Computed values

Calculations on the band of the rock of CH3 bonded to N (the 3rd highest in wavenumber of 4 such; 5 modes per cell) at the reacting site after the step O-SiMe3* + SiH(NMe2)3 → O-SiH(NMe2)2* + SiMe3(NMe2) (earlier: SiMe3(NMe2) binds at O-H and loses NMe2 as HNMe2) on α-cristobalite SiO2(101) with 4.9 single silanols per nm² (1.6 nm² cell) with DFT-PBEsol (remark: such values missed their lab check in r2SCAN+rVV10; the product may have lower forms) yield an intensity-weighted band centre (harmonic) of 1129 cm^-1.

With DFT-PBEsol, we obtain for the band of the skeletal bend at C bonded to three C and Ru (the lower in wavenumber of 2 such; one mode per cell) at the reacting site after the step O-H* + Ru(EtCp)2 → O-Ru(EtCp)* + EtCpH on hydroxyl-covered (0001) face of alpha-Al2O3 with 15.3 bridged OH groups/nm² (1.4 nm² surface cell) (remark: such values missed their lab check in r2SCAN+rVV10; the product may have lower forms) a harm. freq. of 577 cm^-1.

With DFT-PBEsol, we obtain for the band of the umbrella of CH3 bonded to Al (one mode per cell) at the reacting site before the step AlMe2* → AlMe* + Me* (earlier: AlMe3 monomer dissociates at its bond to Me) on clean Ru(0001) (1.0 nm² surface cell) (remark: such values missed their lab check in r2SCAN+rVV10; one Me had left the Al atom beforehand, which the equation doesn't show; other bonds also changed, which the equation doesn't show) a harm. freq. of 1126 cm^-1.

With rev-vdW-DF2, we obtain for the band of the scissor of NH2 bonded to Si (mixed with the scissor of NH2 bonded to Hf and Si; 3 modes per cell) at the reacting site after the step N-H* + HfCl4 → N-HfCl3* + HCl on amorphous Si3N4 slab bearing 4.3 NH2 and 4.3 NH per square nanometer of surface (1.2 nm² surface cell) (remark: such values missed their lab check in r2SCAN+rVV10; one small patch, and a learned potential made the glass; the product may have lower forms) an intensity-weighted band centre (harmonic) of 1491 cm^-1.